Calculated properties

r2SCAN-D4//rev-vdW-DF2 predicts that the sublimation 1/2 Ga2(CH2SiMe3)4(OSiMe3)2(s) → GaC11H31OSi3(g) (CH2SiMe3 has SMILES C[Si](C)(C)[CH2-]) (hypothetical P-1 molecular crystal with 2 formula units in the primitive cell, packing taken from the In analog) (remark: the same calculation in rev-vdW-DF2 missed its lab check on differences between like compounds) has a static sublimation energy (no vibrations) of 155.6 kJ/mol and a sublimation enthalpy at 298 K (estimated as the static energy minus 2RT) of 150.7 kJ/mol.
r2SCAN on r2SCAN+rVV10 geometries predicts that reacted SiBr4 (split into Br3Si (on Hf and O) and Br (on Hf)) on bare monoclinic HfO2(-111) (coverage 0.76 per nm²) (remark: other products may be lower) has a shift of the vacuum level by the adsorbate (relative to the adsorbate-free surface) of 0.01 eV.
transition-state theory on r2SCAN+rVV10 with PBEsol's prefactor predicts that one adsorbed Pb atom on an Ru(10-10) substrate (remark: this method missed its lab check on barriers; the slab's magnetism may be an artefact) has a rate per path of hopping in the second easiest direction (25 °C) of 5e-06 s⁻¹, a rate per path of hopping in the second easiest direction (100 °C) of 0.016 s⁻¹, a rate per path of hopping in the second easiest direction (250 °C) of 150 s⁻¹ and a rate per path of hopping in the second easiest direction (400 °C) of 25000 s⁻¹.
RPBE gives the vacancy paired with Si at a substitutional site (VNi–SiNi) in Ni (at the energy minimum of the migration path) (remark: a rival form or path lies close; this method missed its lab check) a lowest principal value of the elastic dipole (positive if it expands the crystal) of -5.9 eV, a middle principal value of the elastic dipole (positive if it expands the crystal) of -5.1 eV and a highest principal value of the elastic dipole (positive if it expands the crystal) of -4.9 eV.
r²SCAN gives an O atom (bonded to 3 In and 1 Ga; 3.66 Å from the defect) at an O vacancy holding two H (charge 0; as two H on metals; the missing O was bonded to 3 Ga; nearest metals Ga at 1.9 Å, Ga at 2.3 Å, Ga at 2.4 Å, Ga at 2.9 Å and Ga at 3.0 Å) in In-Ga-O in the amorphous phase (In:Ga at. ratio 1:2) (remark: such values missed their lab check; a learned potential made the glass) a quadrupole coupling C_Q of ¹⁷O of 1.65 MHz and a field-gradient asymmetry η of 0.79.
PBEsol on r2SCAN geometries gives amorphous W<sub>2</sub>C with one added Hf atom (starting positions at the largest voids, after relaxation, mean over sites) (remark: not checked against measurements; a learned potential made the glass; an estimate, as the glass settled further at some sites; the glass settled further at some sites) a solution energy (against bulk Hf) of -0.11 eV.
r2SCAN+rVV10 gives a Si atom (bonded to 4 Ta of the surface) of reacted Si2Cl6 (split into ClSi (on Ta), 5 × Cl (on Ta) and Si (on Ta)) on bare Ta(110) (coverage 0.81 per nm²) (remark: other products may be lower) a shortest bond length Si-Ta (to the surface) of 2.44 Å, a longest bond length Si-Ta (to the surface) of 2.77 Å and a height above the adsorbate-free surface's top heavy atom of 1.7 Å.
PBEsol predicts that ZrO2 [P21/c] (baddeleyite structure, axes a < b < c, β = 99°, in shear on (110) along [00-1], other stresses relaxed) has a true shear stress (at 1.4% shear strain) of 1.07 GPa, a true shear stress (at 3.5% shear strain) of 2.66 GPa, a true shear stress (at 7% shear strain) of 5.18 GPa, a true shear stress (at 8.8% shear strain) of 6.26 GPa, a true shear stress (at 10.5% shear strain) of 7.10 GPa and a true shear stress (at 11.2% shear strain) of 7.23 GPa.